DFT results

ordered PtGe₀.₅Si₀.₅, thin (001)-oriented layer, slab thickness of about 7 Å, indexed in the ordered cell, Ge atoms nearest the surface replaced with V by r2SCAN+rVV10 → computed VBM–CBM gap 0.00 eV
ordered AlP₀.₅Sb₀.₅ in No. 156, (11-20) surface plane, 8.2 Å slab by HSEsol → computed minimum direct band gap 1.837 eV
lautite (CuAsS), nickel replacing copper, sublattice concentration 1/8 by AM05 (remark: doubtful: it includes the strain energy of another functional's geometry) → substitution energy -0.01 eV
W₂MoSi₆ in No. 69 by optB88-vdW → density of electronic states g(E) within roughly 0.4 eV on either side of the Fermi level 0.129 states/eV per atom
PtAu in No. 166, (10-10) surface plane, 4.1 Å slab by PBEsol → electron work function 5.65 eV
germanium telluride, thin (11-20)-oriented layer, thickness ≈ 13 Å, Cd substituted for the outermost Ge by PBE → conduction band minimum below the vacuum level 4.21 eV
M-yttrium niobate by HSE06+D3(BJ)-ATM → computed largest spacing between adjacent energy levels near the Fermi level 5.241 eV, computed E_gap (HOMO-LUMO) 5.241 eV [lab value: optical gap 4.4 eV (luminescence excitation spectrum)]
orthorhombic NiGe in Pnma by PBE → density of electronic states g(E) within roughly 0.2 eV on either side of the Fermi level 0.326 states/eV per atom